Computed values

monoclinic ZrTi3Si4 (#8) by DFT (r2SCAN) -> softest optical mode frequency at q = 0 (negative if unstable) 162.6 cm⁻¹
Mg2ScNbO6 (C2/m) by DFT (r2SCAN) -> average high-frequency dielectric constant 4.465, isotropically averaged refractive index n(λ → ∞) 2.113
orthorhombic IrPTe (#29) by DFT (r2SCAN) -> softest optical mode frequency at q = 0 (negative if unstable) 114.1 cm⁻¹, mean κ_lat (T = 300 K) 31.36 W/(m·K), isotropic average of the lattice thermal conductivity tensor at room temperature in the absence of isotopic disorder 34.27 W/(m·K)
monoclinic ScSbSe3 (#11), +2% strain along the [100] axis, no transverse cell relaxation by DD-RSH-CAM -> calculated E_g^dir 1.594 eV
tetragonal W2C (#140) by MACE-MPA-0 (machine-learned potential) -> highest Γ-point phonon frequency of the simulation cell 386.1 cm⁻¹
tetragonal In2P3N5 (#119), pressure: 2 GPa by TASK -> calculated band-gap energy 0.00 eV
hexagonal SrLi2Al3 (#191) by PET-MAD-S 1.6 (machine-learned potential) -> shear modulus (VRH average) 33.19 GPa, Hill Young's modulus E_H 78.11 GPa, C11 83.31 GPa, C12 23.10 GPa, C13 18.43 GPa, C33 76.58 GPa
Cd3SSeTe (Imm2) by hybrid DFT (HSE06) -> calculated band-gap energy 1.40 eV
trigonal LaGa2Si2 (#164) by AM05 -> formation enthalpy -0.39 eV/atom
hexagonal NbAuAl (#187) by WC -> cell volume per atom 16.6 Å³/atom
orthorhombic BaS3 (#41), ε_[010] = -2.4%, uniaxial by DFT (r2SCAN) -> distance from barium to the furthest atom in its first coordination sphere 3.653 angstrom, mean ε_trans 1.271 %
orthorhombic Li3H2F (#71) by DFT (r2SCAN) -> cell volume per atom 8.1 Å³/atom
rhombohedral Zr3S5Se (#146) by hybrid DFT (HSE06) -> calculated band-gap energy 1.56 eV
tetragonal Hf2VMoGa2 (#115) by PET-OMat-S (machine-learned potential) -> highest Γ-point phonon frequency of the simulation cell 256.1 cm⁻¹, mixing energy relative to HfVGa and HfMoGa in the P4/nmm structure -27.68 meV atom⁻¹
rhombohedral Al5P2As2N (#160) by PET-OMat-S (machine-learned potential) -> softest optical mode frequency at q = 0 (negative if unstable) 53.05 cm⁻¹
orthorhombic La2Ir (#58) by rev-vdW-DF2 (remark: doubtful: it includes the strain energy of another functional's geometry) -> formation enthalpy -0.57 eV/atom
tetragonal CaPdSi (#129) by DFT (r2SCAN) -> cell volume per atom 20.4 Å³/atom
CsCl-type CoGa, sheared by +4.5% between the [001] and [110] axes by hybrid DFT (HSE06) -> softest optical mode frequency at q = 0 (negative if unstable) 212.4 cm⁻¹
tetragonal CsMgAgTe2 (#119) by r2SCAN0 -> calculated E_g^dir 3.472 eV
Cd7S5Se2 (R3m) by Stillinger-Weber (force field) -> C44 35.56 GPa, VRH Poisson's ratio 0.233, aggregate compressional wave velocity V_P 4.632 km s⁻¹, transverse acoustic velocity v_T in polycrystalline form 2.732 km s⁻¹, Debye temperature (elastic) 305.7 K
AlB2-type NbB2 by DFT (PBEsol) -> product of resistivity and electron mean free path along the c direction 5.914 10⁻¹⁶ Ω m²
γ-TiAl by DFT (r2SCAN) (remark: without LO-TO splitting) -> highest Γ-point phonon frequency 314 cm⁻¹
tetragonal Mg2GeSiSb4 (#82) by DFT (PBEsol) -> formation enthalpy -0.03 eV/atom
Ti4Pd (I4/mmm) by rMS-RPBEl -> cell volume per atom 16.6 Å³/atom